Simulation summary

| compound | symmetry | case | theory | remark | result | lab value |
|---|---|---|---|---|---|---|
| Ti$_3$Ag$_3$Au | No. 65 | ε$_{biax}$ = -1.6% in the (010) plane | r²SCAN | - | net magnetic moment 0.12 μB/atom | - |
| C14H4Te12 | P-1 | on the lattice of C14H4Se12 | r2SCAN+D3(BJ) | - | density of states within about 0.4 eV of the Fermi level 0.123 states/eV per atom | - |
| Nb$_3$V$_3$Fe$_2$ | No. 12 | - | r²SCAN | - | density of states within about 0.2 eV of the Fermi level 0.637 states/eV per atom; energy relative to the Fmmm order with 75% unlike pairs -22.5 meV/atom | - |
| Sr$_2$Ni$_4$Si$_3$ | No. 119 | at the lattice parameters of Sr$_2$Pt$_4$Si$_3$ | GGA-PBEsol | - | net magnetic moment 0.08 μB/atom | - |
| ZrTiO4 | Pmmm | -2.4% uniaxial strain along [010] | rSCAN | doubtful | mean electron effective mass 0.95 m_e | - |
| Pb2BiTaO6 | C2/m | -1% biaxial strain in the (100) plane | GGA-PBEsol | - | hole mass (harmonic mean over directions) 0.474 m_e; energy relative to the unstrained cell 2.647 meV/atom; mean in-plane stress, positive in tension -2.633 GPa | - |
| BaFeO$_2$H | No. 123 | all spins aligned parallel | HSE | - | largest spin moment on one atom 4.172 μB | - |
| PuO | R-3m | +0.8% uniaxial strain along [1-100] | r²SCAN | - | largest spin moment on one atom 5.004 μB | - |
| Sc$_3$WN$_4$ | No. 13 | - | r²SCAN | - | formation energy -1.76 eV/atom | - |
| GeF4 | C2/c | - | HSE06+D3 | - | mean electron effective mass 0.73 m_e | - |
| Ba$_3$P$_2$O$_2$Te$_6$ | No. 164 | - | r²SCAN | - | volume 35.0 Å³/atom | - |
| Cr$_3$Pd | No. 223 | at the lattice parameters of V$_3$Pd | AM05 | - | theoretical band gap 0.00 eV | - |
| TaMoNiAl | No. 216 | uniaxial strain ∥ [001]: -0.75% | SOGGA | - | volume 14.3 Å³/atom | - |
| LiTaO3 | R-3c | - | r2SCANh | - | theoretical band gap 4.59 eV | LiTaO3 (R3c): band gap 4.7 eV |
| L12 PtNi3 | Pm-3m | +1.5% uniaxial strain along [110] | GGA-PBEsol | - | volume 11.7 Å³/atom | - |
| TaMnPd$_6$ | No. 123 | at p = 10 GPa | HSE | - | theoretical band gap 0.00 eV | - |
| TiRuAl5 | P4/mmm | -3% biaxial strain in the (001) plane, other dimensions held | HSE | - | theoretical band gap 0.00 eV | - |
| AuS$_2$Cl | No. 20 | uniaxial strain ∥ [100]: -1% | HSE06+D3 | - | volume 25.1 Å³/atom | - |
| AlAs | No. 63 | - | GGA-PBEsol | - | formation energy -0.24 eV/atom | AlAs (zincblende, F-43m): formation enthalpy -116.3 kJ/mol (300 K) |
| CaV$_2$O$_6$ | No. 162 | - | MACE-MPA-0 (machine-learned potential) | - | shear modulus (Hill average) 42.57 GPa; Young's modulus (Hill average) 112.2 GPa; elastic constant C11 217.6 GPa; elastic constant C12 104.2 GPa; elastic constant C13 54.98 GPa; elastic constant C33 122.6 GPa | - |
| CrAu3 | P63/mmc | spins up-down-up-down | GGA-PBEsol | - | mean distance to the nearest neighbour 2.819 Å | - |
| Cs$_2$BaSrTe$_2$F$_2$ | No. 99 | at p = 6 GPa | r²SCAN | - | theoretical band gap 1.37 eV | - |
| NiZnAs | No. 31 | - | PBEsol+DMFT | - | largest lasting moment of a d shell in the paramagnet 0.062 μB; largest instantaneous moment of a d shell 0.973 μB; mass enhancement of the quasiparticles 1.182 | - |
| HfZr$_2$S$_2$Se$_4$ | No. 156 | - | vdW-DF2 | - | bulk modulus 30 GPa | - |
| Cs$_2$SnCl$_4$I$_2$ | No. 139 | - | r²SCAN | - | volume 36.6 Å³/atom | - |
| MgSnSeTe | P3m1 | - | rVV10 | - | shear modulus (Hill average) 8.25 GPa; Young's modulus (Hill average) 22.40 GPa; elastic constant C11 45.57 GPa; elastic constant C12 24.46 GPa; elastic constant C13 14.47 GPa; elastic constant C33 40.56 GPa | - |
| TaWMo$_3$ | No. 8 | ε$_{biax}$ = -3.6% in the (001) plane | MACE-MPA-0 (machine-learned potential) | - | energy relative to the unstrained cell 60.63 meV/atom; mean in-plane stress, positive in tension -17.56 GPa | - |
| YLuAl2O6 | P-3m1 | - | MACE-MPA-0 (machine-learned potential) | - | volume 11.7 Å³/atom | - |
| HgP$_2$ | No. 194 | ε$_{biax}$ = +1% in the (0001) plane | HSE06+D3 | - | strain normal to the (0001) plane -0.212 % | - |
| ZrTiPd2Si4 | Pm | -1.5% biaxial strain in the (001) plane | r2SCAN+rVV10 | - | theoretical band gap 0.00 eV | - |
| Na2MnS2 | Ibam | on the lattice of Na2CoS2 | r²SCAN | - | elastic Debye temperature 304.5 K | - |
| Ca$_2$Sr$_2$SiGe | No. 115 | at p = 4.5 GPa | r²SCAN | - | theoretical smallest direct gap 0.467 eV | - |